Simulation summary

At the PET-OMat-S (machine-learned potential) level, Pt5Ni3Ge2Si6 in Pm shows a bulk elastic modulus of 158 GPa.
At the SevenNet-0 (machine-learned potential) level, the cadmium mercury sulfide Cd2HgS3 in I-4m2, No. 119 shows a lowest optical-branch frequency at the BZ center (negative for an imaginary mode) of 25.15 1/cm.
At the GGA-PBE level, AsClGaLi in I212121, No. 24 (biaxial ε∥ = -2%, (010) plane) shows a lowest optical-branch frequency at the BZ center (negative for an imaginary mode) of 72.66 1/cm.
At the GGA-PBE level, the Pd-In compound Pd5In3 in Pbam, No. 55 (biaxial ε∥ = -0.5%, (010) plane) shows a density of states within about 0.4 eV of the Fermi energy of 0.342 states/eV per atom, a strain energy per atom of 0.482 meV per atom and an average in-plane stress (tensile positive) of -0.979 GPa.
According to PW91, tetrataenite (FeNi) (biaxial ε∥ = +1%, (001) plane) has a computed bandgap energy of 0.00 eV.
According to LDA, As2Ga2InSb in P3m1, No. 156 (biaxial ε∥ = +2%, (10-10) plane) has an atomic volume of 26.5 Å^3/atom.
According to LDA, α-quartz SiO2 in P3221 (remark: doubtful: it includes the strain energy of another functional's geometry) has a structural energy difference relative to the Imma form of -77.96 meV per atom.
At the PW91 level, the barium lead ruthenium oxide BaPbRu2O6 in Imm2, No. 44 shows a density of states within about 0.2 eV of the Fermi energy of 0.462 states/eV per atom, a near-EF spin polarization of -9.13 % and a largest local magnetic moment (spin contribution) of 1.150 μ_B.